1. V8O (P42/mnm): PET-OMAD-S (machine-learned potential) compression modulus 195 GPa
2. YCuAs2 (I4/mmm), (100) surface, 9.6 Å film: HISS calculated electronic band gap 0.0 eV
3. Pd7SnSb2 (I4/mmm), neutral point defect V_Pd (8-fold site), 30-atom cell, from the pure elements: PBEsol E_f 1.0 eV
4. Y8Ag2Ga, slab cut parallel to the (100) plane, about 8 Å thick (on the ordered crystal's own axes), with Cu for the outermost Ag: mBEEF WF 3.1 eV
5. Ta5Nb3C2N2 (P3m1), neutral C vacancy (site 2 of 2), 48-atom cell: PBEsol DOS within ~0.4 eV of E_F 0.430 states/eV per atom
6. PbZr3O7 (P21/m): LAK (remark: doubtful: it includes the strain energy of another functional's geometry) ΔE_f -3.4 eV/atom
7. Ti6C3N2 (110) surface (C2/m), 13.0 Å film: HSE06 (remark: doubtful: it includes the strain energy of another functional's geometry) surface energy γ 3.0 J/m^2
8. Ti3Sn (Pm-3m): r2SCAN DOS within ~0.4 eV of E_F 1.346 states/eV per atom
9. Fe3O4 (iron(II,III) oxide) (Fd-3m): SOGGA11 DOS within ~0.4 eV of E_F 0.897 states/eV per atom, spin polarisation near the Fermi level -90.82 %, maximum spin magnetic moment on a single atom 3.415 μ_B; vs expt.: ordered moment 3.82 μB (single crystal, for Fe, 298 K, A (tetrahedral) site, 1.2% Ti, room temperature uncertain)
10. YZr3N4 (Pm-3m), Ta substituting for Zr, 1 in 12: r2SCAN+SOC DOS within ~0.4 eV of E_F 0.299 states/eV per atom
11. Ru5Ni3 (P-6m2), point defect Ag_Ru (site 2 of 3), 5% Ag: PBEsol DOS within ~0.4 eV of E_F 1.252 states/eV per atom
12. MgZrNi (P-62m): SevenNet-0 (machine-learned potential) average volume per atom 18 A^3/atom
13. BaIn2O4 (P21/m), point defect Tl_In (site 1 of 2), 1 in 8: r2SCAN lattice constant a 6.409 Å, b-axis lattice constant 4.374 Å, length of lattice vector c 8.105 Å, ⟨d_NN⟩ (dopant site, 6-fold coordination) 2.298 Å, lattice volume change on a per-atom basis 1.107 %
14. In5P2Sb3 (Immm): HSE06 calculated electronic band gap 0.0 eV
15. SrRh2As2 (100) surface (I4/mmm), 8.1 Å film: r2SCAN average nearest-neighbor distance ⟨d_NN⟩ 2.567 Å, slab thickness d between the centres of the outermost atoms 6.639 Å, shortest interatomic distance 2.358 Å
16. Ni4Au (C2/m): LDA calculated electronic band gap 0.0 eV
17. Ca2MnI6 (R-3): BEEF-vdW maximum spin magnetic moment on a single atom 4.402 μ_B
18. Pd7ZnAs2Te2 (I4/mmm), point defect Pb_As, 1 in 4: HSE06 DOS within ~0.4 eV of E_F 0.324 states/eV per atom
19. TiCu3O4 (010) surface (Cm), 5.9 Å film: PBEsol ionisation energy 5.6 eV
20. HfPd2In, slab cut parallel to the (110) plane, about 10 Å thick, with Al for the outermost In: HSE06 DOS within ~0.2 eV of E_F 0.439 states/eV per atom
21. FrRbMnF6 (110) surface (F-43m), 9.4 Å film: r2SCAN+rVV10 maximum spin magnetic moment on a single atom 2.562 μ_B
22. TaB2 (tantalum diboride) (I41/amd), (110)-oriented surface, 11.2 Å film: PET-MAD-S 1.6 (machine-learned potential) surface energy γ 2.0 J/m^2
23. K2FeGeTe4 (I-42m): r2SCAN lattice constant a 8.596 Å, length of lattice vector c 7.121 Å
24. Ga4AlPSb4 (Imm2): r2SCAN+SOC (remark: doubtful: it includes the strain energy of another functional's geometry) ΔE_f -0.3 eV/atom